Calculated properties

formula  space group  case  theory  remark  lattice thermal conductivity at 200 K [W/(m K)]  lattice thermal conductivity at 400 K [W/(m K)]  lattice thermal conductivity at 600 K [W/(m K)]
alpha-gallia  R-3c  interstitial Si atom (Si_i), charge state +4, free-carrier scattering neglected, defect concentration 1 × 10²⁰ cm⁻³, directionally averaged  HSE06 (partly with r2SCAN force constants) + T-matrix and Boltzmann transport  the same calculation in r2SCAN missed its lab check on dopants that give free carriers; the defect's scattering is probably a little low  15.4  8.34  5.93
sapphire (aluminium oxide)  -  interstitial F atom (F_i), charge state +1, free-carrier scattering neglected, defect concentration 1 × 10²⁰ cm⁻³, directionally averaged  r2SCAN + T-matrix and Boltzmann transport  this method missed its lab check on dopants that give free carriers; the defect's scattering is probably a little low; may not be converged in the phonon mesh  47.9  22.1  15.1